First-principles data

zinc blende GaAs, antimony interstitial migration, charge state +1 | DFT-HSE06 | ΔEm for 3D migration 0.92 eV
γ-CoV₂O₆ (#2), (100) face, top layer 2 O, then O, 2 V and 2 O, from the bulk band edges | r2SCAN+U | EA 6.3 eV
α-quartz SiO2 (P3221), B on Si's site next to interstitial H | DFT-HSE06 | (1+/0) thermodynamic transition level above the valence band edge 0.11 eV | donor ionization energy (1+/0) 7.67 eV
C10H8CoN6O4S2 (P-1), (111) surface, ending in H (out of CHN) over H and C, from the bulk band edges | r2SCAN+rVV10 | valence band maximum below the vacuum level 5.2 eV